r2SCAN meta-GGA predicts that Zr₃Fe₂Cu (#123) has a V/N of 16.2 Å3/atom.
r2SCAN meta-GGA gives the (100) face of RuPd₂NiGe₂ (#137) (film thickness 3.7 Å) a surface energy γ of 1.57 J m-2.
DFT (PBEsol) gives Pb on the Ni site (PbNi) in HfNi₂Si₂ (#139) (with 25% lead) a mean density of states in a window of roughly ±0.4 eV centred on EF of 0.362 states/eV per atom.
DFT (PBEsol) gives the (101̄0) face of HgBi₂ (#164) (film thickness 11.7 Å) a mean density of states in a window of roughly ±0.2 eV centred on EF of 0.448 states/eV per atom.
r²SCAN+rVV10 gives S substituting for O (1-fold site) in Ag3AsO4 (R3c) (1 in 16) an energy of substitution of 1.08 eV.
DFT (PBEsol) gives the (100) surface of Cd3Se2Te (Imm2) (13.2 Å film) a surface energy γ of 0.30 J m-2.
HSE06 hybrid DFT gives a neutral vacant Ti site (VTi) in TiIrGe (#62) (24-site supercell, all Δμ = 0 relative to the elemental phases) (remark: doubtful: it includes the strain energy of another functional's geometry) a formation enthalpy of 2.46 eV.
r2SCAN meta-GGA predicts that the (110) face of Mg₄NbRh₅ (#123) (film thickness 8.8 Å) has a surface energy γ of 1.75 J m-2.
rVV10 gives Nb₃VO₁₀ (#6) a V/N of 13.9 Å3/atom.
DFT-LDA predicts that Cs₁₅KCd₈Pb₈ (#8) has a computed highest occupied to lowest unoccupied eigenvalue gap of 0.039 eV.
DFT-LDA gives neutral antisite In on the Ga sublattice (InGa) in In₂GaAlAs₄ (#156) (32-site supercell, all Δμ = 0 relative to the elemental phases) (remark: doubtful: it includes the strain energy of another functional's geometry) a formation enthalpy of 0.08 eV.
rVV10 predicts that an isolated sheet of ScInTe₃ (#36) (layer count 1) has a computed energy band gap of 0.42 eV.
BEEF-vdW predicts that diiron silicide (Fe₂Si) (#123) has a total magnetic moment per atom of 0.75 μB per atom.
r2SCAN meta-GGA predicts that Al on the Si site (AlSi) in Mn₂Ni₃Si (#194) (1/6 substitution) has an energy of substitution of 0.51 eV.
HSE06 hybrid DFT predicts that ordered Al₀.₂₅In₀.₇₅O (#38) has a V/N of 16.7 Å3/atom.
HSE06+D3(BJ) predicts that Cr on the Sb site (CrSb) (site 3 of 3) in SbTe (#164) (1/18 substitution) (remark: doubtful: it includes the strain energy of another functional's geometry) has an energy of substitution of 0.44 eV.
HSE06 hybrid DFT predicts that a neutral Ga-on-Al antisite (next to 2 As and 2 P) in GaAl4P2As3 (I-4m2) (50-atom cell, from the pure elements) has a formation enthalpy of 0.39 eV.
DFT-LDA predicts that Sc on the Ti site (ScTi) (next to 1 Ge, 6 Ni and 4 Si) in Ti₄Ni₄GeSi₃ (#6) (with 25% scandium) has a mean density of states in a window of roughly ±0.4 eV centred on EF of 0.620 states/eV per atom.
r2SCAN meta-GGA gives the (110) face of Co₂NiB (#82) (film thickness 11.8 Å) (remark: doubtful: the cells may differ in a second way, such as a distortion that only some of them made, so their differences needn't come from the stated change) a mean density of states in a window of roughly ±0.2 eV centred on EF of 0.645 states/eV per atom and a near-EF spin polarization of -40.38 %.
DFT-LDA predicts that ordered Ge₁.₅Si₁.₅N₄ (#9) has a formation energy of -0.97 eV per atom.
rVV10 predicts that Hf substituting for Ta (site 1 of 2) in 6R-TaS2 (R3m) (1 in 8) (remark: doubtful: the cells may differ in a second way, such as a distortion that only some of them made, so their differences needn't come from the stated change) has a mean density of states in a window of roughly ±0.4 eV centred on EF of 0.486 states/eV per atom.
r2SCAN meta-GGA gives a neutral vacant Mg site (VMg) in BaMg₄In₈ (#12) (26-site supercell, all Δμ = 0 relative to the elemental phases) (remark: doubtful) a formation enthalpy of 0.49 eV.
BEEF-vdW gives SrMgAgSn₂ (#119) a computed energy band gap of 0.00 eV.
r2SCAN meta-GGA predicts that Ta4B7P (Pmm2) (middle pair) has a minimum P–P separation of 3.129 Å.